Calculated properties

Crystal  Symmetry  System  observed  Functional  Remark  Result
aluminum arsenide (AlAs)  -  -  smallest direct gap = 3.0 eV (298 K)  GW (G₀W₀@LDA)  -  computed smallest direct gap 2.585 eV
Cs2PbMgBr6  P4/mmm  -  -  PET-OMat-S (machine-learned potential)  -  shear modulus (Hill average) 8.88 GPa; Young's modulus (Hill average) 23.17 GPa; elastic constant C11 41.47 GPa; elastic constant C12 8.14 GPa; elastic constant C13 9.46 GPa; elastic constant C33 41.60 GPa
NbSe2  -  sheet  -  SevenNet-l3i5 (machine-learned potential)  -  lowest optical phonon at the zone centre (negative if imaginary) 122.9 cm⁻¹
HfSnO4  P-4m2  -  -  MACE-MPA-0 (machine-learned potential)  without LO-TO splitting  highest zone-center phonon frequency 669 cm-1
Al1 In1 S3  Cm, no. 8  -  -  PBE+D3(BJ)  -  formation energy -0.87 eV/atom
Mo1 O12 W3  Pmm2, no. 25  +2.4% axial strain in the [010] direction  -  PBE  -  volume 14.5 Å³/atom
Ba1 Co2 Hf1 O6  R3̄c, no. 167  -  -  r2SCAN  -  largest spin moment on one atom 2.900 μB
BaCaSn2O6  Amm2  -  -  MACE-MPA-0 (machine-learned potential)  -  formation energy -2.29 eV/atom
Hf2P2S  P-3m1  -  -  PBEsol  without LO-TO splitting  highest zone-center phonon frequency 342 cm-1
Cd1 Co1 Cr4 O8  F4̄3m, no. 216  keeping the CoZnCr₄O₈ lattice  -  mBJ  -  largest spin moment on one atom 2.795 μB
brookite titanium dioxide  -  (100) biaxial strain, ε∥ = +3%, ε⊥ = 0  -  rigid-ion Morse (force field)  -  lowest optical phonon at the zone centre (negative if imaginary) 136.5 cm⁻¹
ZrGe2SiO8  P2/m  -  -  SevenNet-l3i5 (machine-learned potential)  -  energy relative to the Pmmm order -24.72 meV/atom
O6 Pb2 Ta1 Y1  Amm2, no. 38  +4.5% axial strain in the [010] direction  -  PET-OMAD-S (machine-learned potential)  -  volume 15.7 Å³/atom
Pt1 S1 Te1  R3m, no. 160  -  -  optB88-vdW  -  lowest optical phonon at the zone centre (negative if imaginary) 84.85 cm⁻¹
Cd1 Mg1 Te2  P3m1, no. 156  ε_biax = +0.75% in the (0001) plane  -  PBEsol  without LO-TO splitting  highest zone-center phonon frequency 242 cm-1
Cu1 Ta1  Pm3̄m, no. 221  initially P4/mmm  -  MS2  -  computed band gap 0.00 eV